DFT results

With DFT-r2SCAN, we obtain for CrMnSi$_4$ (#180) a net spin moment of 0.00 μB/atom.

Calculations on Y$_9$Sn$_4$Se$_{10}$ (#8) with DFT-r2SCAN yield a formation enthalpy of -1.72 eV/atom.

Calculations on Sc$_7$Ti$_4$N$_{12}$ (#2) with DFT-r2SCAN yield a formation enthalpy of -1.99 eV/atom.

Calculations on Cu2Ta4O11 (C2/c) with r2SCAN+U yield a modulus of elasticity in shear of 49 GPa and a modulus of elasticity of 134 GPa.

Calculations on BaNi4 (P-3) with DFT-PBEsol yield a modulus of elasticity in shear of 19 GPa and a modulus of elasticity of 51 GPa.

With Boltzmann equation in PET-OMat, on a structure that the potential relaxed and DFT didn't, we obtain for ZnCoGa4O8 (F-43m) (temperature: 300) a directionally averaged lattice contribution to the thermal conductivity at room temperature (MLFF + BTE) of 18.36 W/mK, a largest eigenvalue of the κ$_l$ tensor at room temperature (MLIP + BTE) of 18.36 W/mK, a lattice thermal conductivity along the least conductive direction at room temperature (BTE, machine-learned potential) of 18.36 W/mK, a max-to-min anisotropy ratio of the phonon thermal conductivity at room temperature from BTE calculations with a machine-learned force field of 1.00, a mean phonon thermal conductivity κ$_{ph}$ at room temperature for isotopically pure material (Boltzmann transport, machine-learned force field) of 18.54 W/mK and a phonon ⟨Γ/ω⟩ at room temperature (MLIP, BTE) of 1.70 %.

With DFT-r2SCAN, we obtain for ThPt2B2C (I4/mmm) a volume of 13.3 Å3/atom.

Calculations on HfVO4 (Pca21) (temperature: 300) with r2SCAN+U (remark: without scattering by spins) yield a phonon thermal conductivity κ$_{ph}$ in the direction where it is highest, from the Boltzmann equation with r2SCAN+U at room temperature of 3.33 W/mK, a directionally averaged isotopically pure lattice thermal conductivity κ$_{lat}$ at room temperature from the Boltzmann transport equation with r²SCAN+U of 2.92 W/mK, a κ$_L$ along a at room temperature (BTE, r2SCAN+U) of 2.50 W/mK, a b-axis κ$_L$ at room temperature from the phonon BTE with r2SCAN+U of 3.33 W/mK and a r²SCAN+U Boltzmann transport lattice thermal conductivity κ$_{lat}$ along [001] at room temperature of 2.89 W/mK.

Calculations on Pd$_2$S (#224) with DFT-r2SCAN yield a formation enthalpy of 0.13 eV/atom.

With DFT-r2SCAN, we obtain for Na$_2$Gd$_3$VW$_4$O$_{20}$ (#82) a formation enthalpy of -2.81 eV/atom.

Calculations on AgAl$_2$SbTe$_2$ (#119) (carriers: holes) with a thermal average over PBEsol's bands (fitted to HSE06's, with spin-orbit coupling) yield a valence-band conductivity effective mass based on HSE06 bands of 0.445 m_0.

Calculations on Ca$_2$Pt$_9$In$_2$Ga$_6$ (#166) with DFT-r2SCAN yield a net spin moment of 0.00 μB/atom.